## MnPdO4 (space group C2/m), sheet, 2 layers
mTASK results
remark: not the ground state
electron affinity: 5.96 eV

## tetragonal Ca<sub>2</sub>AsH (space group P4/nmm), (100) facet, 10.9 Å thick film
SCAN+rVV10 results
electron affinity: 1.68 eV

## tetragonal Cd<sub>2</sub>OSe (space group I-42d), (110) facet, 3.9 Å thick film
HISS results
electron affinity: 3.58 eV

## monoclinic silver manganese oxide (AgMnO<sub>4</sub>) (space group P2<sub>1</sub>/c), (010) facet, 4.2 Å thick film
DFT (PBEsol) results
electron affinity: 5.43 eV

## trigonal HgZn<sub>3</sub>S<sub>3</sub>Te (space group P3m1), (11-20) facet, 10.0 Å thick film
r2SCAN meta-GGA results
electron affinity: 4.07 eV

## monoclinic beryllium phosphide (BeP<sub>2</sub>) (space group C2/c), (001) facet, 11.2 Å thick film
WC results
electron affinity: 3.88 eV

## orthorhombic tin zinc oxide (Sn<sub>3</sub>ZnO<sub>4</sub>) (space group Amm2), 2D sheet, layer count 3
DFT-LDA results
remark: doubtful
electron affinity: 3.24 eV

## RbScS2, (11-20) film, about 10 Å thick
DFT (PBEsol) results
electron affinity: 2.63 eV

## Sr<sub>2</sub>SeBr<sub>2</sub>, sulfur substitutional on bromine (S<sub>Br</sub>) in a sheet, 1 of 14 replaced
HSE03 results
remark: doubtful
electron affinity: 5.82 eV

## Na2HfI6 (space group R-3), sheet, 1 layer
r2SCAN+D3(BJ) results
electron affinity: 4.01 eV

## monoclinic magnesium tantalum nitride (Mg<sub>2</sub>TaN<sub>3</sub>) (space group C2/m), (010) facet, 9.2 Å thick film
optPBE-vdW results
electron affinity: 4.20 eV

## monoclinic yttrium lead telluride (Y<sub>2</sub>PbTe<sub>4</sub>) (space group C2/m), (001) facet, 13.6 Å thick film
DFT-LDA results
electron affinity: 5.16 eV

## monoclinic InGa<sub>2</sub>Te<sub>2</sub>Se (space group Cm), 2D sheet, layer count 2
rev-vdW-DF2 results
electron affinity: 4.19 eV

## triclinic magnesium tantalum oxide (Mg<sub>2</sub>Ta<sub>2</sub>O<sub>7</sub>) (space group P-1), (010) facet, 5.1 Å thick film
TASK results
electron affinity: 1.71 eV

## tetragonal silver mercury aluminum sulfide (AgHg<sub>2</sub>AlS<sub>4</sub>) (space group I-42m), (100) facet, 11.5 Å thick film
HSE06 hybrid DFT results
electron affinity: 4.78 eV

## YFBr<sub>2</sub>, 2D sheet
GAM results
electron affinity: 3.60 eV